| Crystal | Symmetry | System | Theory | Remark | Result |
|---|---|---|---|---|---|
| Sr₂CuInO₃Se | P4/nmm | - | GGA-PBEsol | - | heat of formation -1.9 eV per atom |
| Mg₂BeS₃ | Cc | shear strain of +4.5% between the [010] and [001] directions | r²SCAN | without LO-TO splitting | highest optical phonon frequency at Γ 518 cm-1 |
| NbRhGe | F4̄3m | +1% [110] uniaxial strain | HSE | - | calculated minimum vertical band gap 1.681 eV |
| CsKSeS | P3m1 | - | HSE | - | volume per atom 39 Å³ per atom |
| TiCu₂ | P4/nmm | - | OFR2 | - | heat of formation -0.1 eV per atom |
| BaSrGe | F4̄3m | - | TASK | doubtful | hole eff. mass (directional harmonic avg.) 0.791 m0 |
| triclinic CaGe₂O₅ | - | (100)-plane biaxial strain: -2% | PET-OMat-S (machine-learned potential) | - | lowest q = 0 optical phonon frequency ν_opt (minus sign if imaginary) 92.34 cm-1 |
| Li2YBiTe4 | P2/m | - | HISS+SOC | - | calculated E_gap 1.3 eV |
| Al5P2As2Sb | R3m | - | r2SCAN+D3(BJ)-ATM | - | calculated E_gap 0.6 eV |
| HfTi2N2 | Immm | at 10 GPa | r²SCAN | - | volume per atom 12 Å³ per atom |
| ordered Mg₀.₂₅Zn₀.₇₅S | R3m | at the lattice parameters of MgZn₃Se₄ | HSE | - | lowest q = 0 optical phonon frequency ν_opt (minus sign if imaginary) 55.57 cm-1 |
| PdGeS₄ | P2/m | - | r²SCAN | doubtful | hole eff. mass (directional harmonic avg.) 0.730 m0 |